Computed values

- Sc4Te5Se [C2]: AM05 (remark: doubtful) conduction-band effective mass 0.69 m₀